Calculated properties

With HSE06, we obtain for BaCaMg (Imma) (remark: doubtful: it includes the strain energy of another functional's geometry) a ΔH_f of -0.02 eV atom⁻¹.
With r²SCAN+D4, we obtain for ordered Hg0.5Zn0.5S (Pna21) (remark: doubtful: it includes the strain energy of another functional's geometry) a ΔH_f of -0.65 eV atom⁻¹.
Calculations on Sr2AuO2Br (R-3m) with PBEsol yield a ΔH_f of -2.08 eV atom⁻¹.
Calculations on BaAgSbSe3 (P21/m) with PBEsol yield a ΔH_f of -0.83 eV atom⁻¹.
Calculations on NaScCuAgCl6 (R3) with HSE06 yield a ΔH_f of -1.57 eV atom⁻¹.
With MACE-MPA-0 (machine-learned potential), we obtain for NbV2Au3 (P4/mmm) a ΔH_f of 0.03 eV atom⁻¹.
With PET-OMAD-S+D3(BJ) (machine-learned potential), we obtain for ordered AlP0.8As0.2 (I-4m2) a ΔH_f of -0.48 eV atom⁻¹.
Calculations on SrMgAu2Al2 (P-3m1) with optPBE-vdW yield a ΔH_f of -0.63 eV atom⁻¹.
Calculations on IrO3 (R-3c) with MS-PBEl (remark: doubtful: it includes the strain energy of another functional's geometry) yield a ΔH_f of -0.34 eV atom⁻¹.
With PBEsol, we obtain for Tl3VSe4 (I-43m) a ΔH_f of -0.48 eV atom⁻¹.
With BEEF-vdW, we obtain for RhSn2 (I4/mcm) a ΔH_f of -0.37 eV atom⁻¹.
With PBEsol, we obtain for ordered In0.625Ga0.375N (Cm) a ΔH_f of -0.17 eV atom⁻¹.
With MS-PBEl, we obtain for Cd3MgS2Se2 (R3m) a ΔH_f of -0.78 eV atom⁻¹.
With r2SCAN, we obtain for HfTiMnPd (P4mm) a ΔH_f of -0.38 eV atom⁻¹.
With optB88-vdW, we obtain for NbMoS4 (Amm2) a ΔH_f of -1.21 eV atom⁻¹.
Calculations on RuNiP (P-62m) with MACE-MPA-0 (machine-learned potential) yield a ΔH_f of -0.50 eV atom⁻¹.
Calculations on Sn5SSe2Te2 (R3m) with PET-OMat-S (machine-learned potential) yield a ΔH_f of -0.37 eV atom⁻¹.
Calculations on Rb2TlInO4 (P2/m) with MACE-MPA-0 (machine-learned potential) yield a ΔH_f of -1.37 eV atom⁻¹.
With SCAN, we obtain for MgNi2Si2 (I4/mmm) (remark: doubtful: it includes the strain energy of another functional's geometry) a ΔH_f of -0.41 eV atom⁻¹.
Calculations on Ba2SbH (P4/nmm) with PBEsol yield a ΔH_f of -0.93 eV atom⁻¹.
With LDA, we obtain for GaAl4N2As3 (R3m) (remark: doubtful: it includes the strain energy of another functional's geometry) a ΔH_f of -0.48 eV atom⁻¹.
With WC, we obtain for Li2InAlSe4 (I-4) a ΔH_f of -0.99 eV atom⁻¹.
With PBEsol, we obtain for Co3Ag2Sn (C2/m) a ΔH_f of 0.26 eV atom⁻¹.
Calculations on Zn2AlNO2 (Cmc21) with r2SCAN yield a ΔH_f of -1.69 eV atom⁻¹.